Calculated properties

Within r2SCAN ΔSCF, a Ge–Ge defect pair (Ge_Zr–Ge_Zr) in monoclinic ZrO2 in P2_1/c (charge -2, atom: Ge with 3 O at 1.93 to 2.03 Å, part of the defect) (remark: such values missed their lab check) is found to have a ΔEB(Ge 2p) relative to Ge_Zr (q = 0) of -2.08 eV, an initial-state Ge 2p binding-energy shift with respect to the Ge_Zr defect with charge 0 of -2.08 eV and a final-state contribution to the Ge 2p core-level shift relative to Ge on the Zr site in charge state 0 of 0.00 eV.